DFT results

When Au3ZnAl2 (space group P4/mmm) is calculated with PBEsol, the in-plane ρλ product is 9.650 10⁻¹⁶ Ω m², the out-of-plane (c-axis) ρλ product is 14.84 10⁻¹⁶ Ω m², the Poisson's ratio νH in the Hill approximation is 0.414, the polycrystalline longitudinal sound velocity is 3.674 km s⁻¹, the shear sound speed (polycrystalline) is 1.405 km s⁻¹ and the ΘD (elastic) is 189.2 K.
When AlB2-type BaGa2 (space group P6/mmm, #191) is calculated with r2SCAN+SOC, the N(E) within ~0.2 eV of EF is 0.554 states/eV per atom and the average Fermi velocity is 3.369 10⁵ m/s.
When tetragonal N3Zr4 (space group I4/mmm, #139) is calculated with OFR2, the N(E) within ~0.2 eV of EF is 0.494 states/eV per atom.
We ran PBEsol on rhombohedral BiNaS2 (space group R3m, #160) and found that its orientationally averaged refractive index in the long-wavelength limit is 2.921.
When ZnAlInO4 (space group Imma) is calculated with SevenNet-0 (machine-learned potential), the bulk modulus K is 155 GPa.
When tetragonal AsCuGa2Se2 (space group I-4m2, #119) is calculated with r2SCAN (remark: without LO-TO splitting), the highest optical phonon frequency at Γ is 269 cm⁻¹.
We ran HSE06+D3(BJ) on monoclinic Al4Ga2N3P3 (space group Cm, #8) and found that its mixing energy relative to Al2NP and Ga2NP in the R3m structure is -2.402 meV per atom.
When tetragonal BeGeHgSe4 (space group I-4, #82) is calculated with v2-sregTM, the average electron effective mass is 0.14 m_0.
When CsPbInCl6 (space group P312) (-2.4% uniaxial strain along [11-20]) is calculated with MACE-MPA-0 (machine-learned potential), the volume is 39.4 Å3/atom.
When A15 Nb3Sn (under uniaxial strain of +1.6% in the [001] direction, other dimensions fixed) is calculated with PBEsol, the N(E) within ~0.2 eV of EF is 1.352 states/eV per atom, the elastic strain energy is 1.433 meV per atom and the tension-positive uniaxial stress is 3.091 GPa.
We ran HISS+SOC on cubic Cu2GaZr (space group Fm-3m, #225) and found that its calculated band-gap energy is 0.00 eV.
We ran r2SCAN on Ca3FeNb2O9 (space group P-3m1) (remark: without LO-TO splitting) and found that its highest optical phonon frequency at Γ is 826 cm⁻¹.
We ran r2SCAN on tetragonal AlIn2Y3 (space group P4/mmm, #123) and found that its N(E) within ~0.2 eV of EF is 0.590 states/eV per atom, its Drude plasma energy ħω_p averaged over directions is 3.526 eV, its free-carrier plasma energy in the ab plane is 3.904 eV, its (ρλ)_avg over directions is 24.58 10⁻¹⁶ Ω m², its in-plane ρλ product is 21.03 10⁻¹⁶ Ω m² and its out-of-plane (c-axis) ρλ product is 37.08 10⁻¹⁶ Ω m².
When ZnS (P63mc) is measured, the band gap is 3.83 eV (8H). When 8H-ZnS (space group P63mc) is calculated with evGW@r2SCAN, the calculated min. direct gap is 3.949 eV.
When orthorhombic CdMg2Ni3Zn2 (space group Immm, #71) (lattice parameters set to Mg2CdPd3Zn2 values) is calculated with r2SCAN+rVV10, the N(E) within ~0.2 eV of EF is 0.386 states/eV per atom.
We ran MS2 on NbCdGa2 (space group P4/mmm) (on the lattice of HfCdGa2) and found that its calculated band-gap energy is 0.00 eV.
We ran r2SCAN+D3(BJ) on InGaAs2 (space group I-42d) and found that its formation energy from the elements is -0.40 eV/atom.
We ran HSE06 on rhombohedral In2PbS2Te2 (space group R3m, #160) and found that its calculated band-gap energy is 0.00 eV.
We ran rev-vdW-DF2 on rhombohedral GaIn3SSe3 (space group R3m, #160) (strained +4.5% in shear between [1-100] and [0001]) and found that its elastic strain energy is 1.275 meV per atom and its stress in shear is 0.296 GPa.
When ZrRhAuZn (space group I-4m2) is calculated with r2SCAN, the volume is 16.3 Å3/atom.
We ran PBEsol+SOC on cubic PdRhYZn (space group F-43m, #216) (remark: doubtful: it includes the strain energy of another functional's geometry) and found that its formation energy from the elements is -0.64 eV/atom.
We ran PBEsol on rock-salt CHf (space group Fm-3m, #225) and found that its N(E) within ~0.2 eV of EF is 0.144 states/eV per atom, its Drude plasma energy ħω_p averaged over directions is 3.549 eV and its (ρλ)_avg over directions is 27.08 10⁻¹⁶ Ω m².
We ran PET-MAD-S 1.6 (machine-learned potential) on tetragonal Au2Cu (space group P4/nmm, #129) and found that its lowest Γ-point phonon frequency excluding acoustic modes (imaginary reported as negative) is 43.78 cm⁻¹.
When tetragonal Cu6IrTi (space group P4/mmm, #123) is calculated with MS-B86bl, the N(E) within ~0.2 eV of EF is 0.863 states/eV per atom.
We ran r2SCAN on HfMnGe (space group P-62m) and found that its formation energy from the elements is -0.64 eV/atom.
We ran PBEsol on orthorhombic CdFHO (space group Pmn21, #31) and found that its volume is 11.4 Å3/atom.
When cubic Eu2FeH6 (space group Fm-3m, #225) (+1% biaxial strain parallel to (001)) is calculated with r2SCAN (remark: without LO-TO splitting), the highest optical phonon frequency at Γ is 1614 cm⁻¹.
When wolframite InNbO4 (strained +4.5% in shear between [100] and [010]) is calculated with r2SCAN, the elastic strain energy is 4.608 meV per atom and the stress in shear is 2.733 GPa.
When rhombohedral Cd2STe6Zn5 (space group R3m, #160) is calculated with PBEsol, the bulk modulus K is 49 GPa.
When tetragonal Br4PdRb2 (space group I4/mmm, #139) is calculated with r2SCAN, the volume is 37.8 Å3/atom.
We ran SevenNet-l3i5+D3(BJ) (machine-learned potential) on orthorhombic HfLiNO (space group Pmmn, #59) and found that its lowest Γ-point phonon frequency excluding acoustic modes (imaginary reported as negative) is 84.50 cm⁻¹.
When orthorhombic CoHf2P (space group Amm2, #38) is calculated with PBEsol (remark: without LO-TO splitting), the highest optical phonon frequency at Γ is 372 cm⁻¹.